DFT results

| Crystal | Symmetry | System | Method | Result |
|---|---|---|---|---|
| ZnMg2O3 | I4/mmm | fluorine replacing oxygen (F_O) (next to 2 Mg and 4 Zn), substitution level 1/15 | PBEsol | lattice constant a 3.024 Å; lattice constant c 12.80 Å; mean distance from the doped site to its 6 nearest neighbours 2.237 Å; change in volume per atom 2.867 % |
| C2As2Te | P-3m1 | sulfur replacing tellurium (S_Te), substitution level 1/7 | r2SCAN+D3(BJ) | lattice constant a 3.135 Å; lattice constant c 9.484 Å; mean distance from the doped site to its 2 nearest neighbours 2.428 Å; change in volume per atom -1.194 % |
| NiRuGe2 | P21 | - | PBE | lattice constant a 4.753 Å; lattice constant b 4.827 Å; lattice constant c 4.808 Å; density 9.184 g/cm³; mean distance to the nearest neighbour 2.445 Å; β of the conventional cell 90.13 ° |
| SnSSe | Cm | bismuth replacing tin (Bi_Sn) (next to 3 S and 3 Se), 12.5% Bi-doped | PBE+D3(BJ) | lattice constant a 13.10 Å; lattice constant b 7.562 Å; lattice constant c 5.910 Å; mean distance from the doped site to its 6 nearest neighbours 2.782 Å; change in volume per atom 1.298 % |